H2 I1 K1 S1 (space group No. 51)
functional: mBEEF
hole conductivity effective mass (directional harmonic mean): 2.279 m₀

C1 Lu2 S1 (space group No. 194)
functional: PET-MAD-S 1.6 (machine-learned potential)
formation enthalpy: -1.60 eV/atom

In3BP4 (space group Amm2)
functional: PBEsol
minimum optical phonon frequency ω_min at the Γ point (imaginary modes negative): 38.65 cm-1

Hf2Rh (space group P-3m1)
functional: PBEsol
density: 14.23 g/cm^3
⟨d_NN⟩: 2.785 Å
lattice parameter a: 4.669 Å
lattice parameter c: 5.683 Å
mean bond length between the Rh site and its 14 nearest neighbours: 3.036 Å

La1 Os1 Si3 (space group No. 42)
functional: rMS-RPBEl
computed band gap: 0.00 eV

N1 Sc2 Sn1 (space group No. 71)
functional: r2SCAN
formation enthalpy: -0.76 eV/atom

Cs3CuF6 (space group P-1), at 6 GPa
functional: r2SCAN+D3(BJ)-ATM
atomic volume: 18.0 Å³/atom

Br2 Cd1 Cl1 Rb1 (space group No. 11), (001)-plane biaxial strain: +0.75%
functional: LDA
E_strain: 0.348 meV per atom
mean in-plane stress σ_∥ (positive = tensile): 0.238 GPa

Ca1 Mn1 P2 Rh1 (space group No. 119), -0.5% axial strain in the [100] direction
functional: MACE-MPA-0 (machine-learned potential)
E_strain: 0.219 meV per atom
σ (uniaxial, tension positive): -0.895 GPa

Cu1 Sb1 Se1 (space group No. 62)
functional: PBEsol
minimum optical phonon frequency ω_min at the Γ point (imaginary modes negative): 27.84 cm-1

Ge1 Mo2 Si1 Ta2 (space group No. 99)
functional: AM05
formation enthalpy: -0.29 eV/atom

Cu1 N2 V1 (space group No. 166)
functional: TM
atomic volume: 9.1 Å³/atom

Br6 Cd1 Li2 Pb1 (space group No. 146)
functional: optB88-vdW
electron effective mass: 0.71 m₀

C1 Ga1 Ti3 (space group No. 63), -0.8% axial strain in the [001] direction
functional: r2SCAN-L
computed band gap: 0.00 eV

Ga4 Mg1 O7 (space group No. 15), under 3 GPa
functional: r2SCAN
low-frequency dielectric constant: 15.7

PbSn4S5 (space group R-3m)
functional: r2SCAN
minimum optical phonon frequency ω_min at the Γ point (imaginary modes negative): -71.38 cm-1

Cu4 K1 Nb2 S8 Tl1 (space group No. 6)
functional: HSE06
formation enthalpy: -0.86 eV/atom

In1 La1 N1 (space group No. 129)
functional: MACE-MPA-0 (machine-learned potential)
G_VRH: 9.50 GPa
Hill-averaged Young's modulus: 26.16 GPa
elastic tensor component C11: 54.86 GPa
elastic tensor component C12: 41.41 GPa
elastic tensor component C13: 22.21 GPa
elastic tensor component C33: 45.06 GPa

Co1 Nb1 Ta1 (space group No. 74), lattice parameters set to NbTaV values
functional: r2SCAN+rVV10
DOS within ~0.2 eV of E_F: 0.797 states/eV per atom
spin polarization near the Fermi level: 10.79 %
highest spin moment of any atom: 1.504 μ_B

AgAuS2 (space group C2/m)
functional: HSE06+D3(BJ)
atomic volume: 19.7 Å³/atom

P1 Pt1 Sc1 (space group No. 216)
functional: HSE06
computed direct band gap: 0.697 eV
hole conductivity effective mass (directional harmonic mean): 0.150 m₀

Li2H4O2BrI (space group Pmm2), -1% uniaxial strain along [001]
functional: r2SCAN
atomic volume: 14.2 Å³/atom

Mg2 P1 Sb3 Si2 (space group No. 5)
functional: HSE06
formation enthalpy: -0.19 eV/atom

Ni1 Ti2 W1 (space group No. 123)
functional: EAM (force field)
elastic tensor component C44: 97.13 GPa
Voigt-Reuss-Hill Poisson ratio ν_VRH: 0.324
aggregate compressional wave velocity V_P: 5.259 km/s
transverse elastic wave velocity in the polycrystal: 2.683 km/s
θ_D from elastic constants: 358.3 K